Simulation summary

| crystal | symmetry | system | functional | result |
|---|---|---|---|---|
| RuAsSe | P21/c | on the lattice of FeAsSe | PET-MAD-S 1.6 (machine-learned potential) | lowest optical phonon at the zone centre (negative if imaginary) 121.1 cm⁻¹ |
| francium potassium bromide (FrK3Br4) | Cmmm | same cell size and shape as FrK3Cl4 | PET-MAD-S 1.6 (machine-learned potential) | lowest optical phonon at the zone centre (negative if imaginary) 24.89 cm⁻¹ |
| palladium thallium chloride (PdTl2Cl6) | Fm-3m | - | PBEsol | lowest optical phonon at the zone centre (negative if imaginary) 27.82 cm⁻¹; birefringence (extraordinary less ordinary index) 0.000 |
| intermetallic MoCr5 | C2/m | - | HSE06 | lowest optical phonon at the zone centre (negative if imaginary) 162.6 cm⁻¹ |
| intermetallic BaMgCu | P4/nmm | - | HISS | lowest optical phonon at the zone centre (negative if imaginary) 42.75 cm⁻¹ |
| intermetallic Ag2Zn | I4/mmm | +2.4% (100) biaxial strain, out-of-plane dimension fixed | PBEsol | lowest optical phonon at the zone centre (negative if imaginary) 79.84 cm⁻¹ |
| Be2 S3 Se2 Zn3 | R3m | - | r²SCAN | lowest optical phonon at the zone centre (negative if imaginary) 48.90 cm⁻¹; mean lattice thermal conductivity at 300 K 16.75 W/(m K); lattice thermal conductivity across the c axis at 300 K 19.46 W/(m K); mean lattice thermal conductivity at 300 K with a single isotope of each element 17.96 W/(m K) |
| rock-salt InP | Fm-3m | -1% biaxial strain parallel to (110) | r²SCAN | lowest optical phonon at the zone centre (negative if imaginary) 156.4 cm⁻¹ |
| Hf2ZrS2Se4 | C2/m | -1% biaxial strain in the (001) plane | rVV10 | lowest optical phonon at the zone centre (negative if imaginary) 52.70 cm⁻¹ |
| intermetallic RhPb2 | I4/mcm | - | r²SCAN | lowest optical phonon at the zone centre (negative if imaginary) 63.86 cm⁻¹ |
| strontium ruthenium hydride (Sr2RuH6) | Fm-3m | +3% biaxial strain parallel to (001) | PBEsol | lowest optical phonon at the zone centre (negative if imaginary) 120.9 cm⁻¹; mean electronic relative permittivity 4.391; long-wavelength refractive index (mean over directions) 2.095; birefringence (extraordinary less ordinary index) -0.011 |
| titanium cobalt germanide (TiCoGe) | P-62m | -3.6% strain along [11-20], no Poisson relaxation | PET-OMat-S (machine-learned potential) | lowest optical phonon at the zone centre (negative if imaginary) 26.58 cm⁻¹ |
| S2 Se4 Si1 Sn2 | P3m1 | - | PET-OMat-S+D3(BJ) (machine-learned potential) | lowest optical phonon at the zone centre (negative if imaginary) 19.23 cm⁻¹ |
| As1 Ba1 Si1 | P-6m2 | - | PET-OMat-S (machine-learned potential) | lowest optical phonon at the zone centre (negative if imaginary) 91.89 cm⁻¹ |
| barium gold nitride (Ba2AuN) | R-3m | - | PBEsol | lowest optical phonon at the zone centre (negative if imaginary) 54.64 cm⁻¹ |
| Mg2PtPd | P4/mmm | - | PET-OMat-S (machine-learned potential) | lowest optical phonon at the zone centre (negative if imaginary) 89.70 cm⁻¹ |
| D022-MgAl3 | - | - | HISS | lowest optical phonon at the zone centre (negative if imaginary) 183.7 cm⁻¹ |
| CoPt3 | C2/m | +1.2% biaxial strain in the (001) plane | PET-OMat-S (machine-learned potential) | lowest optical phonon at the zone centre (negative if imaginary) 79.62 cm⁻¹ |
| Cd5 S2 Te3 | I-4m2 | - | PBEsol | lowest optical phonon at the zone centre (negative if imaginary) 28.73 cm⁻¹ |
| Al4 As3 Sb1 | P3m1 | same cell size and shape as Ga4As3Sb | GFN1-xTB (tight binding) | lowest optical phonon at the zone centre (negative if imaginary) 29.78 cm⁻¹ |
| Cu3 Sc3 Se8 Si1 | P-4 | -1.2% biaxial strain parallel to (001) | HSE06 | lowest optical phonon at the zone centre (negative if imaginary) 38.80 cm⁻¹ |
| rubidium potassium magnesium oxide (RbKMgO2) | I4mm | - | LDA | lowest optical phonon at the zone centre (negative if imaginary) 51.91 cm⁻¹ |
| intermetallic CaSn2 | Cmcm | - | HSE06 | lowest optical phonon at the zone centre (negative if imaginary) 32.87 cm⁻¹ |
| As1 S2 Sb2 | C2/m | under an applied pressure of 1 GPa | r2SCAN+D3(BJ) | lowest optical phonon at the zone centre (negative if imaginary) 31.08 cm⁻¹ |